[hybrid DFT (HSE06)] Ag2CuPSe4 (I-4), Ge substituting for P, 1 in 5: computed gap between filled and empty levels = 0.000 eV
[HSE12s] Hf2InC (R3m), (11-20) surface, 4.9 Å film (remark: doubtful: it includes the strain energy of another functional's geometry): surface energy = 2.33 J/m²
[DFT-LDA] avogadrite (KBF4) (Pnma), (010) surface, 8.2 Å film: electron affinity = 1.88 eV
[DFT (r2SCAN)] Co2Ge (P4/nmm), (001) surface, 11.7 Å film: mean distance to the nearest neighbour = 2.421 Å, distance between the film's outermost nuclei = 9.399 Å, shortest distance between two atoms = 2.351 Å